Formula	Space group	Case	Functional	Remark	Result
InMg2O6W	P1	-	r²SCAN+U	-	u_rms(Mg) along a at 298 K 0.071 angstrom; rms vibrational amplitude of Mg in the b direction at 298 K 0.071 angstrom; r.m.s. amplitude of thermal vibration of Mg along the c-axis at T = 298 K 0.075 angstrom; u_rms(In) along a at 298 K 0.061 angstrom; rms vibrational amplitude of In in the b direction at 298 K 0.062 angstrom; r.m.s. amplitude of thermal vibration of In along the c-axis at T = 298 K 0.066 angstrom
AuGe5Se4	I4/mmm	197Au Mössbauer resonance	r²SCAN	-	Mössbauer quadrupole splitting of gold -0.24 mm/s
LaMnMoSi2	I-4m2	-	r²SCAN + spin-orbit coupling	-	m_L(La) with spins along the c direction -0.020 μ_B; m_L(Mn) with spins along the c direction 0.022 μ_B; lanthanum orbital moment m_orb for S ∥ a -0.018 μ_B; molybdenum orbital moment m_orb for S ∥ a -0.008 μ_B; manganese orbital moment m_orb for S ∥ a 0.016 μ_B
barium titanium oxide	Amm2	Ba_i, at the chemical potential limit most favorable to the defect	r²SCAN with HSE06 band edges	By its imaginary polar vibration the perfect crystal would distort at 0 K, and these numbers are for the undistorted form	formation energy ΔE_f with the Fermi level at the center of the bandgap 5.72 eV
AuBe12	I4/mmm	-	r²SCAN	-	electric field gradient (EFG) V_zz at gold nuclei 6.84 ×10²¹ V/m²; η_Q(Au) 0.00; magnitude of C_Q(Au) 90.5 MHz; maximum gold nuclear quadrupole resonance (NQR) frequency 45.2 MHz
gadolinium chromate(V)	I4122	-	r²SCAN + spin-orbit coupling	-	MCA constant 0.16 MJ/m³; magnetic anisotropy ΔE 0.040 meV per magnetic atom
GeN2Sr6	C2/m	-	r²SCAN+rVV10	-	magnitude of C_Q(N) 0.631 MHz; maximum nitrogen nuclear quadrupole resonance (NQR) frequency 0.530 MHz
Ba4Sc3UO12	Im-3m	-	HSE	-	calculated bandgap energy 0.35 eV